Calculated properties

r²SCAN run on Ba1 Gd2 O4 (space group #63) finished: maximum local magnetic moment = 6.83 μB, magnetisation μ0M = 0.00 T, energy change from FM to the most stable non-FM ordering = -3 meV per magnetic atom
r²SCAN run on Cu1 F2 O3 W1 (space group #11) finished: maximum local magnetic moment = 0.74 μB, magnetisation μ0M = 0.00 T, energy change from FM to the most stable non-FM ordering = -1 meV per magnetic atom
r²SCAN+U run on Co2 O13 P4 (space group #11) finished: maximum local magnetic moment = 2.82 μB, magnetisation μ0M = 0.00 T, energy change from FM to the most stable non-FM ordering = -11 meV per magnetic atom
r²SCAN+rVV10 run on K1 Mn2 P1 S1 (space group #107) finished: maximum local magnetic moment = 3.78 μB, magnetisation μ0M = 0.00 T, energy change from FM to the most stable non-FM ordering = -565 meV per magnetic atom
r²SCAN+rVV10 run on Li2MnI4 (space group Cmmm) finished: maximum local magnetic moment = 4.55 μB, magnetisation μ0M = 0.00 T, energy change from FM to the most stable non-FM ordering = -3 meV per magnetic atom
r²SCAN run on Cu1 F12 Sr5 (space group #38) finished: maximum local magnetic moment = 0.74 μB, magnetisation μ0M = 0.00 T, energy change from FM to the most stable non-FM ordering = -6 meV per magnetic atom
r²SCAN+U run on Cs3 O16 V7 (space group #1) finished: maximum local magnetic moment = 0.79 μB, magnetisation μ0M = 0.06 T, energy change from FM to the most stable non-FM ordering = -5 meV per magnetic atom
r²SCAN+U run on Mn2 Na3 O12 Sb3 (space group #1) (remark: the magnetic order is undecided) finished: maximum local magnetic moment = 4.23 μB, magnetisation μ0M = 0.10 T, energy change from FM to the most stable non-FM ordering = -1 meV per magnetic atom
r²SCAN+U run on Fe1 O7 Sc1 Si2 (space group #5) finished: maximum local magnetic moment = 4.06 μB, magnetisation μ0M = 0.00 T, energy change from FM to the most stable non-FM ordering = -7 meV per magnetic atom
r²SCAN run on Fe(OH)₂Cl·H₂O (space group #1) finished: maximum local magnetic moment = 3.71 μB, magnetisation μ0M = 0.00 T, energy change from FM to the most stable non-FM ordering = -105 meV per magnetic atom
r²SCAN run on Be1 Co2 Si1 (space group #4) (remark: the magnetic order is undecided) finished: maximum local magnetic moment = 0.80 μB, magnetisation μ0M = 0.29 T, magnitude of the spin polarization at the Fermi level = 13 %, energy change from FM to the most stable non-FM ordering = 4 meV per magnetic atom
r²SCAN+U run on Ba1 Co2 O4 (space group #4) finished: maximum local magnetic moment = 2.69 μB, magnetisation μ0M = 0.00 T, energy change from FM to the most stable non-FM ordering = -275 meV per magnetic atom